Crystal	System	Method	Remark	Result
bare (0001) surface of α-Al$_{2}$O$_{3}$	C atom (bonded to 3 H and C; one of 2 alike) of intact adsorbed HNEt2, adsorbed at a surface density of 0.73 × 10¹⁴ per cm²	PBEsol ΔSCF on r2SCAN+rVV10 geometries	-	C 1s binding energy (referenced to the vacuum level of the adsorbate-free surface, calibrated to one measured line) 290.21 eV
an antiparallel bilayer of GaSe-type AlS in AbbA BaaB stacking	sites lettered from the bottom, anions in capitals	optB86b-vdW	not checked against measurements	energy of the valence band top measured from the vacuum level above -6.194 eV; conduction-band minimum (CBM) measured from the upper-surface vacuum level -4.382 eV
SiH$_{3}$Cl_ad on the CoSi(100) facet terminated by both Co and Si and already bearing Cl adatoms at an areal density of 8.5 nm⁻²	periodic surface cell of 1.17 square nanometres	optB88-vdW//rev-vdW-DF2	the same calculation in rev-vdW-DF2 missed its lab check on clean surfaces; the surface itself rearranges; an adsorbed state may be short-lived	adsorption energy E$_{ads}$ (negative = bound) -0.37 eV
a-InGaZnO (In:Ga:Zn = 1:4:1)	O atom (bonded to 3 Ga; 3.14 Å from the defect) at interstitial H (charge -1; as H on metal; nearest metals Zn at 1.8 Å, In at 1.9 Å, Ga at 2.9 Å, Zn at 2.9 Å and In at 3.1 Å)	LAK on r2SCAN geometries	such values missed their lab check; a learned potential made the glass; usually not the lowest form at this charge	¹⁷O NMR quadrupolar coupling parameter C_Q 3.94 MHz
Ce-doped In$_{2}$O$_{3}$ (Ia-3, 6.25% of In sites substituted, 1.9×10²¹ cm⁻³)	periodic neutral impurity centers of point group 2, first coordination shell of 6 O, pristine r2SCAN lattice vectors, non-SOC calculation	r2SCAN	the same calculation in HSE06 missed its lab check; another form is close in energy, and other methods may prefer it; dopant states pin the Fermi level, so the carrier count is an estimate	absorption-edge blueshift of the pristine host in the rigid-band approximation (RBA) at equivalent electron doping 1.018 eV; m*$_{e}$,opt of the undoped host in the RBA at matched carrier density 0.356 m₀; unscreened plasmon energy of the undoped host at matched electron density in the rigid-band approximation (RBA) 1.61 eV
amorphous In-Ga oxide (In:Ga = 1:5)	O atom (bonded to 2 In and 1 Ga at 1.82 to 2.35 Å), defect-free, quenched sample 8	r2SCAN with semicore states	such values missed their lab check; a learned potential made the glass	¹⁷O NMR quadrupolar coupling parameter C_Q 4.32 MHz
gas-phase dissociative ionization e⁻ + As(SMe)3 → As(SMe)2⁺ + SMe + 2 e⁻	-	PBE0-D3(BJ)//ωB97X-D3(BJ)	not checked against measurements	thermochemical onset at 0 K 9.23 eV
defect complex of N_O and F near the interface of amorphous HfO$_{2}$ on amorphous In$_{2}$O$_{3}$	0.6 Å into the a-In$_{2}$O$_{3}$ from interface 1	HSE06	one site in one model; this method missed its lab check	a$_{iso}$ (14N, atom with the most spin, q = +2) 18.4 MHz
GeCl$_{3}$(hfac)(g) → GeCl$_{3}$(g) + hfac(g)	hfac: hexafluoroacetylacetonato	PBE0-D3(BJ)//ωB97X-D3(BJ)	not checked against measurements	BDE at 0 K 2.80 eV
clean rutile TiO$_{2}$(110) slab	ordered monolayer of the carboxylic acid C12H22O2 (R-COOH → RCOO* + H*, R = undec-10-enyl, H* on a surface anion), 3.49 molecules per square nanometre, with 2 in the computational cell	rev-vdW-DF2	this kind of calculation missed its lab check; sensitive to the slab's thickness; such tilts were far too large; protons moved, so the layer isn't quite the equation's product	mean θ$_{tilt}$ (tail axis to surface normal) 52.5 deg
[TiO(H$_{2}$O)$_{5}$]²⁺ + C$_{2}$H$_{5}$NO$_{2}$ = [Ti(C$_{2}$H$_{4}$NO$_{2}$)(OH)(H$_{2}$O)$_{3}$]²⁺ + 2 H$_{2}$O (aqueous)	ligand, in any protonation state: acetohydroxamate	ωB97M-V/SMD//B3LYP-D4 with 12 explicit outer waters	not checked against measurements, and ωB97M-V/SMD's mean absolute error on binding constants is 2.5 log units	logarithmic equilibrium constant log K at 25 °C 5.5; standard reaction free energy ΔG° at 25 °C -31.5 kJ mol⁻¹
β-silicon nitride	complex formed by Mg incorporated on the Si sublattice and Mg incorporated on the Si sublattice, charge -2, atom: N with 2 Si at 1.62 to 1.65 Å and 1 Mg at 1.93 Å, 1.9 Å from the defect	PBEsol ΔSCF on r2SCAN geometries	such values missed their lab check	N 1s binding energy shift with respect to the corresponding site in the pristine bulk -2.46 eV; N 1s core-level shift with respect to the site-averaged pristine bulk value -2.37 eV
cobalt interstitial in amorphous GeSe	q = +1, mean over supercells	r2SCAN+rVV10 on r2SCAN geometries	not checked against measurements; a learned potential made the glass; charge or spin leaves the guest in some cells; an electronic state is unsure	migration barrier over 10 Å from the lowest-energy site 1.51 eV
Si–N bond cleavage by HF$_{2}$⁻ at SiF$_{2}$-NH in the SiF$_{2}$NH(SiH$_{2}$NH)$_{3}$ ring (silicon nitride cluster model) in aqueous solution	3 extra explicit H2O, [etchant] = 1 M, associative pathway	ωB97M-V/SMD//B3LYP-D4	this method missed its lab check	Gibbs free energy of TS3 (Si-O bond formation) relative to the separated reactants at 25 °C 20.5 kJ mol⁻¹; free energy of the adduct INT4 relative to the isolated reactants at 25 °C 6.8 kJ mol⁻¹; ΔG(separated reactants → TS4) at 25 °C (H transfer with Si–N bond breaking) 14.3 kJ mol⁻¹; G(product complex) − G(separated reactants) at 25 °C -67.5 kJ mol⁻¹
amorphous InGaZnO4 with 6.9 OH per nm²	C atom (in C6H16N2Zr; bonded to 3 H and C; one of 2 alike) of the adsorbed product of the step O-H* + O-Zr(NEtMe)3* → (O)2Zr(NEtMe)2* + HNEtMe (earlier: Zr(NEtMe)4 binds at O-H and loses NEtMe as HNEtMe), coverage 0.86 per nm²	PBEsol ΔSCF on r2SCAN+rVV10 geometries	its lab check passed, but had no case like this; one small patch, and a learned potential made the glass; the surface is metastable, as it has a lower form; the product may have lower forms	C 1s binding energy (referenced to the vacuum level of the adsorbate-free surface, calibrated to one measured line) 289.12 eV
2H-MoTe$_{2}$:Br (P63/mmc, [Br] = 5.4×10²⁰ cm⁻³, 2.08% of Te sites)	bulk layered crystal, periodic neutral dopants, undoped r2SCAN+rVV10 lattice, site symmetry m, no SOC	LAK on r2SCAN+rVV10 geometries	not checked against measurements; another form is close in energy, and other methods may prefer it; other states lie between the host-like edges	calculated doping-induced band gap change between the host-like band edges 0.010 eV